harmonic transition-state theory on optB88-vdW//rev-vdW-DF2 gives removal of O from PtO(cod)* to leave Pt(cod)* on Pt(111), with O adsorbed on the surface (cod: 1,5-cyclooctadiene) (remark: the same calculation in rev-vdW-DF2 missed its lab check on barriers) a log10 of the forward rate coefficient in s⁻¹ at 200 °C of 11.4, a log10 of the forward rate coefficient in s⁻¹ at 300 °C of 11.6, a log10 of the forward rate coefficient in s⁻¹ at 400 °C of 11.8 and a log10(k_rev/s⁻¹) at 300 °C, per site at unit coverages of 7.1.
r2SCAN+rVV10 predicts that a C atom (bonded to 3 F and C) of intact adsorbed CF3COOH on hydroxylated m-ZrO₂(-111) at a bridging OH coverage of 4.5 nm⁻² (coverage 0.75 per nm²) (remark: at best metastable, as a reacted form is lower; a bond of the surface opens) has a minimum bond distance r_min(C–F) of 1.33 angstrom, a longest C-F bond distance of 1.35 angstrom, an internuclear distance of the carbon-carbon bond of 1.55 angstrom and a z − z(top heavy atom of the adsorbate-free surface) of 1.7 angstrom.
r2SCAN+rVV10 gives boron and lanthanum co-doped AlN, hexagonal BN-like polymorph with planarity enforced, 8.33% and 8.33% of cation sites respectively (stress-free, one quasi-random Al40B4La4N48 cell) (remark: not checked against measurements) an a-axis lattice parameter of 3.358 angstrom and a lattice constant c of 4.312 angstrom.
r2SCAN on r2SCAN+rVV10 geometries gives a C atom (in C7H9Ru; bonded to H, 2 C and Ru; one of 4 alike) of the adsorbed product of the step Ru(EtCp)2 → Ru(EtCp)* + EtCp* on (2×2) phase of fcc-site O on Ir(111) at 1/4 ML coverage (coverage 0.98 per nm²) (remark: the product may have lower forms) a ground-state Bader charge of C of -0.11 e, a q_Bader(C) with the core hole (hole charge included) of -1.24 e, a core-hole-induced increase in the adsorbate's Bader electron count (overestimates CT) of 0.84 and a range of initial-state C 1s core-level shifts among like atoms (max − min) of 0.15 eV.
rev-vdW-DF2 gives the transfer of a single chlorine atom from adsorbed Al(CH₃CH(CH₂)CH₃)Cl₂ to the aluminum-terminated Ni₂Al₃(10-11) surface leaving adsorbed Al(CH₃CH(CH₂)CH₃)Cl (remark: this method missed its lab check) a forward activation barrier from the adsorbed reactant of 0.39 eV and a TS energy vs. gas-phase reactant of -2.11 eV.
r2SCAN+rVV10 on rev-vdW-DF2 geometries predicts that an ordered monolayer of the carboxylic acid C19H38O2 (R-COOH → RCOO* + ½ H2, R = octadecyl) on clean Co(0001) (3.81 molecules per nm², 1 per cell) (remark: not checked against measurements) has a per-molecule reaction energy ΔE_r (from the uncoated surface and gaseous reactant, ΔE_r < 0 favorable) of -2.54 eV and a work function Φ of the uncoated substrate of 5.11 eV.
PBEsol on r2SCAN geometries gives interstitial Mo in densified vitreous SiO₂ (mean over cells' lowest sites) (remark: not checked against measurements; the glass is a bond-switching model; this method may prefer other sites) an ε(2+/1+) − E_v of 2.42 eV and an ε(1+/0) − E_v of 3.13 eV.
PBEsol predicts that calcium and silicon co-doped Al₀.₆₇Sc₀.₃₃N, hexagonal BN-like polymorph with planarity enforced, 2.08% and 2.08% of cation sites respectively (stress-free, one quasi-random Al30Sc16SiCaN48 cell) (remark: not checked against measurements) has an energy difference from the wurtzite phase, E − E_wurtzite of 48.3 meV per formula unit.
PBE0-D3(BJ)/SMD//B3LYP-D4 with no outer waters and a literature proton hydration energy gives the loss of H⁺ from [Fe(C₂H₄NO₂)(H₂O)₄]⁺ to give [Fe(C₂H₄NO₂)(OH)(H₂O)₃] in water (ligand, in any protonation state: glycinate) (remark: the same calculation in ωB97M-V/SMD missed its lab check; the method's mean absolute error on like measurements is 4.1 log units) a pK_a at 25 °C of 11.8.
r2SCAN predicts that a-In-Ga-Zn-O (In:Ga:Zn = 5:1:3) containing an O_i defect (at a site where it rests at charge 0 as a peroxide ion, with O bonded to Zn at 2.03 Å, In at 2.18 Å, In at 2.65 Å, and O bonded to In at 2.10 Å, In at 2.16 Å) (remark: a learned potential made the glass; not checked against measurements, and a related check on crystals missed; a single hole may be bound too weakly; one site in one model) has an E_c − ε(0/1-) of 0.62 eV, an E_c − ε(1-/2-) of 0.55 eV, an ε(0/1-) − E_v of 0.57 eV and an ε(1-/2-) − E_v of 0.64 eV.
TASK gives V_In close to the interface of Al₂O₃ and In-terminated InP(001) (6.5 Å into the InP from interface 1, the upper cation-terminated (001) face of InP against Al2O3, at a site bonded to 4 P) (remark: one site in one model; the defect moves or rebonds away from this site; not converged with the cell's size; the same calculation in HSE06 missed its lab check) a defect effective U parameter centered on charge state 0 of 0.39 eV.
RPBE on rescaled r2SCAN geometries predicts that interstitial N paired with Si substituting for Mo in cubic Mo (space group Im-3m, #229) (108-site supercell, 3.53 Å apart, sharing 2 host neighbours, N beside 6 Mo) (remark: not checked against measurements; the interaction reaches far, so further shells and periodic images may matter) has a binding energy (positive for attraction) of 0.098 eV.
RPBE gives NiSi₂(111)/α-quartz SiO₂(0001) coincidence interface with Si and O terminations respectively, P on a Si site (one solute atom per 0.88 nm², matched at 7:4 surface cells, rotated by 19.1°, SiO2 strained by 2.4% and 2.4%) (remark: not checked against measurements; an idealized interface, with no sites tried inside the SiO2; the partner has distorted) an E_seg at the most stable segregation site, relative to a substitutional site in bulk NiSi₂ (negative if bound) of -0.85 eV.
r2SCAN ΔSCF on r2SCAN+rVV10 geometries gives a C atom (in C4H10Ga; bonded to 2 H, C and Ga; C-C 1.53 Å, C-Ga 1.98 Å) of the adsorbed product of the step O-H* + GaEt3 → O-GaEt2* + C2H6 on hydroxylated bixbyite In2O3(111), with 3.4 bridging OH per nm² (coverage 0.56 per nm²) (remark: not checked against measurements; the product may have lower forms) a C 1s core-level shift vs. C bonded to 2 H, C and Ga in gas-phase GaEt3 of -1.21 eV, an initial-state C 1s core-level binding-energy shift relative to C bonded to 2 H, C and Ga in GaEt3(g) of -0.29 eV and a final-state (screening) part of the C 1s shift (relative to C bonded to 2 H, C and Ga in gaseous GaEt3) of -0.92 eV.
r2SCAN+rVV10 gives the ligand transfer F* + BBr3 → Br* + BFBr2, which hands Br to a top Sc atom (originally bonded to 5 F) on (100) ScF₃ at the fivefold site (1.62 nm² cell) a ZPE contribution to the adsorption energy of the unreacted adsorbed state of 0.02 eV and a zero-point energy correction to the reaction energy, from separated reactants to separated products of 0.03 eV.
PBEsol predicts that the band of the torsion of OH bonded to Ga (5 modes per cell) on GaN(10-10) surface with each top-layer Ga capped by one OH and each top-layer N by one H (1.0 nm² cell) has an intensity-weighted average harmonic wavenumber of 507 cm^-1.